1. HfZrBi2Br2, sheet: hybrid DFT (HSE06) (remark: doubtful: this k-mesh is coarse for a metal) electron work function 4.4 eV
2. titanous fluoride, freestanding sheet: WC electron work function 4.7 eV
3. CuO, sheet: DFT (r2SCAN) electron work function 4.8 eV
4. vanadium(IV) selenide, freestanding sheet: hybrid DFT (HSE06) (remark: doubtful: this k-mesh is coarse for a metal) electron work function 5.2 eV
5. ZrMoSe₄, freestanding sheet, uniaxially strained in-plane by +2%, normal to a shortest lattice vector: DFT (PBEsol) electron work function 5.7 eV
6. HfSnS₂Se₂, freestanding sheet: DFT (PBEsol) (remark: doubtful) electron work function 5.8 eV
7. NbSnS₄, freestanding sheet, uniaxially strained in-plane by +1.5%, normal to a shortest lattice vector: DFT (r2SCAN) electron work function 5.7 eV
8. TaWS2Se2, sheet: DFT (PBEsol) (remark: doubtful) electron work function 5.4 eV